DFT results

At the a learned potential, on a structure that the potential relaxed and DFT didn't level, CaSiS3 in Cmce, No. 64 shows a volume after relaxation with a machine-learning interatomic potential instead of DFT of 23.14 Å³ per atom, a MLIP formation energy (MLIP-relaxed structure, no DFT relaxation) of -1.459 eV per atom and an energy relative to competing phases from a machine-learning potential, on a geometry optimized with the potential but not with DFT of 30 meV atom⁻¹.

At the a learned potential, on a structure that the potential relaxed and DFT didn't level, Li2HPO4 in Pmn21 shows a volume after relaxation with a machine-learning interatomic potential instead of DFT of 9.72 Å³ per atom, a MLIP formation energy (MLIP-relaxed structure, no DFT relaxation) of -2.367 eV per atom and an energy relative to competing phases from a machine-learning potential, on a geometry optimized with the potential but not with DFT of 29 meV atom⁻¹.